Computed values

Crystal	Symmetry	Functional	Remark	Result
GdAuAl3	P4/mmm	r²SCAN	the magnetic order is undecided	magnetic moment 0.00 μB/atom
RbNaIn2Te4	I422	a fit to the RPA's screening (on r²SCAN's bands)	-	inverse range of the screening 1.13 Å⁻¹
ScInTe3	Fddd	HSE	-	calculated least direct gap 0.82 eV
AgPbIrF6	P312	r²SCAN	-	formation energy -1.78 eV/atom
LaNi4Be	P6/mmm	r²SCAN	-	bulk modulus 139 GPa
Rb2CaOsO6	Fm-3m	GGA-PBE	-	formation energy -1.71 eV/atom
Zr2MnIrSi2	Pmc21	r²SCAN	-	formation energy -1.00 eV/atom
Ag3SCl	R3	r²SCAN+rVV10	-	calculated least direct gap 1.21 eV
BaZr(BO3)2	R-3	HSE	-	calculated least direct gap 6.05 eV
GdPt2Sn	P63/mmc	r²SCAN+rVV10	-	bulk modulus 143 GPa
Ba2NiCl6	Fm-3m	GGA-PBE	-	volume 25.2 Å³/atom
Cs3As2Br3F6	P321	HSE	-	calculated band gap 4.11 eV